First-principles data

## gaseous MoOF4⁺, doublet, cation of: tetrafluorooxomolybdenum
ωB97X-D3(BJ) results
zero-point energy: 0.325 eV
lowest harmonic wavenumber: 49 cm-1
highest harmonic wavenumber: 1199 cm-1

## gaseous NiCl2(thf), name: dichloro(tetrahydrofuran)nickel
ωB97X-D3(BJ) results
zero-point energy: 3.324 eV

## gaseous Ir(acac)(cod), name: (acetylacetonato)(1,5-cyclooctadiene)iridium
ωB97X-D3(BJ) results
zero-point energy: 8.156 eV

## gaseous GaMePh⁺, singlet, cation of: methyl(phenyl)gallium
ωB97X-D3(BJ) results
zero-point energy: 3.477 eV

## gaseous SnMe2(OH), name: hydroxodimethyltin
ωB97X-D3(BJ) results
zero-point energy: 2.306 eV

## gaseous BCl3(OMe2), name: trichloro(dimethyl ether)boron
ωB97X-D3(BJ) results
zero-point energy: 2.493 eV

## gaseous AlHFCl⁻, doublet, anion of: chlorofluorohydridoaluminium
ωB97X-D3(BJ) results
zero-point energy: 0.259 eV

## gaseous PO2Br⁻, doublet, anion of: bromodioxophosphorus
ωB97X-D3(BJ) results
zero-point energy: 0.224 eV

## gaseous SnOBr⁺, singlet, rearranged, cation of: bromooxotin
ωB97X-D3(BJ) results
zero-point energy: 0.087 eV

## gaseous Ru(NH3)⁻, quartet, in loosely held pieces, anion of: ammineruthenium
ωB97X-D3(BJ) results
zero-point energy: 0.948 eV
lowest harmonic wavenumber: 54 cm-1
highest harmonic wavenumber: 3554 cm-1

## gaseous MoOCl4⁻, doublet, anion of: tetrachlorooxomolybdenum
ωB97X-D3(BJ) results
zero-point energy: 0.233 eV
lowest harmonic wavenumber: 41 cm-1
highest harmonic wavenumber: 1117 cm-1

## gaseous SiH2(thf)⁺, doublet, cation of: dihydrido(tetrahydrofuran)silicon
ωB97X-D3(BJ) results
zero-point energy: 3.708 eV

## gaseous Me2SO, name: dimethyl sulfoxide
ωB97X-D3(BJ) results
zero-point energy: 2.186 eV

## gaseous MoClBr3⁻, quartet, anion of: tribromochloromolybdenum
ωB97X-D3(BJ) results
zero-point energy: 0.090 eV
lowest harmonic wavenumber: 31 cm-1
highest harmonic wavenumber: 386 cm-1

## gaseous Al(O2CH), name: (formato)aluminium
ωB97X-D3(BJ) results
zero-point energy: 0.628 eV
lowest harmonic wavenumber: 165 cm-1
highest harmonic wavenumber: 3084 cm-1

## gaseous CuCp2, name: bis(cyclopentadienyl)copper
ωB97X-D3(BJ) results
zero-point energy: 4.534 eV

## gaseous SiMe3(Me-amd)⁺, doublet, cation of: (N,N'-dimethylacetamidinato)trimethylsilane
ωB97X-D3(BJ) results
zero-point energy: 6.627 eV

## gaseous CoCp(CO)(N2), name: carbonyl(cyclopentadienyl)(dinitrogen)cobalt
ωB97X-D3(BJ) results
remark: a ground state's spin is unsure
zero-point energy: 2.788 eV

## gaseous Te(OH)(OMe)⁻, doublet, anion of: hydroxo(methoxo)tellurium
ωB97X-D3(BJ) results
zero-point energy: 1.430 eV
lowest harmonic wavenumber: 36 cm-1
highest harmonic wavenumber: 3875 cm-1

## gaseous OsOCl⁺, triplet, cation of: chlorooxoosmium
ωB97X-D3(BJ) results
remark: a ground state's spin is unsure
zero-point energy: 0.110 eV

## gaseous CrBr⁻, septet, anion of: chromium monobromide
ωB97X-D3(BJ) results
remark: a ground state's spin is unsure
zero-point energy: 0.011 eV
harmonic wavenumber: 182 cm-1

## gaseous GeH2(thf)⁺, doublet, cation of: dihydrido(tetrahydrofuran)germanium
ωB97X-D3(BJ) results
zero-point energy: 3.668 eV

## gaseous Ir(CO)⁻, singlet, anion of: carbonyliridium
ωB97X-D3(BJ) results
zero-point energy: 0.218 eV

## gaseous SiHCl⁺, doublet, cation of: chlorosilylene
ωB97X-D3(BJ) results
zero-point energy: 0.214 eV